Calculated properties

orthorhombic RbBaBi (space group Pnma, No. 62)
functional: HSE06
energy of formation: -0.8 eV per atom